Crystal & observed & Theory & Remark & Result \\
\hline
cubic silicon(111) with a cubic germanium(111) overlayer & the interface of Si with Ge: valence band offset = 0.4 eV (Ge's edge is the higher, (111) face, approximate; Ge vacuum-deposited on cleaved Si(111) 2x1, photoemission yield spectroscopy), conduction band offset = 0.15 eV (in size, n-N heterojunction, current-voltage) & r²SCAN+rVV10 with HSE06 band edges & - & valence band discontinuity ΔEv (positive if higher in Ge) 0.84 eV; conduction band discontinuity ΔEc (positive if higher in Ge) 0.39 eV \\
tetragonal InGaP₂(001) [zincblende (100)] with a tetragonal magnesium silicon arsenide (001) overlayer, coincidence cell 3 & - & r²SCAN+rVV10 with dielectric-dependent hybrid r²SCAN band edges & not checked against measurements & valence band discontinuity ΔEv (positive if higher in MgSiAs₂) 0.00 eV; conduction band discontinuity ΔEc (positive if higher in MgSiAs₂) 0.08 eV \\